MgCdGe2P3As [P1] (+4.5% uniaxial strain along [010], other dimensions held) was studied in PBEsol (remark: doubtful), where its ε_∞ (isotropic average) equals 12.55 and its orientationally averaged refractive index in the long-wavelength limit equals 3.542.